Calculated properties

We ran PBEsol on the Ga_Ge defect in GeBiTe₃ [P1̄, triclinic] (substituted fraction x = 1/6) and found that its substitutional energy is -0.35 eV.
When Bi substituting for Ti in TiSe2O6 [R3] (1 in 4) is calculated with r²SCAN+D3(BJ), the substitutional energy is 6.71 eV.
When Zn substituting for Pt (site 2 of 2) in FePt3 [P4/mmm] (1 in 24) is calculated with PBEsol, the substitutional energy is -0.53 eV.
When the Ni_Al defect in SnAl₂Ag₉ [P4/mmm, tetragonal] (substituted fraction x = 1/4) is calculated with MACE-MPA-0 (machine-learned potential), the substitutional energy is 0.88 eV.